[r2SCAN-D4//ωB97X-D3(BJ)] removal of one fluorine atom from an isolated C₂F₆ molecule to leave C₂F₅, parent molecule: hexafluoroethane (remark: not checked against measurements): BDE(0 K) = 5.20 eV
[r2SCAN + Landauer transport] O interstitial at the 53° asymmetric GB (12 -10 -2 3)/(-4 -6 10 13) in hcp Ru, stability rank 135 (of 161 sites, from the most stable down) by ML interatomic potential, 0.77 solute atoms per nm² of area (remark: this method missed its lab check on pure metals' clean boundaries; may depend on the cell's size): change in specific resistance relative to the clean grain boundary = 0.067 fΩ m², RA product = 0.854 fΩ m², R̄ (incident from the (12 -10 -2 3) grain) = 54.1 %, R̄ (incident from the (-4 -6 10 13) grain) = 61.0 %, area-normalized Landauer conductance = 0.6735 ×10¹⁵ S/m²
[PBE0-D3(BJ)/SMD//B3LYP-D4] SiGe oxide etching by acid hydrolysis with H₃O⁺(aq) (cluster GeF₃-OSiH₃, Ge-O bond broken), 3 further explicit waters, etchant at 1 mol/L (remark: this method missed its lab check): ΔGRC relative to isolated reactants (T = 25 °C) = 40.8 kJ/mol, relative Gibbs energy of the post-reaction complex (25 °C, separated reactants as zero) = 4.9 kJ/mol
[HSE] V_Si near the interface of SiO₂ on the polar faces of 4H-SiC, 0.7 Å into the 4H-SiC from interface 1, the Si face, (0001), of 4H-SiC against SiO2, at a site bonded to 3 C + 1 O (remark: one site in one model; the defect moves or rebonds away from this site; includes a wider rearrangement of the stack; this method missed its lab check): (+1/0) charge transition level above the VBM of amorphous SiO₂ = 4.40 eV, depth of the (+1/0) defect level below the conduction band edge of amorphous SiO₂ = 3.07 eV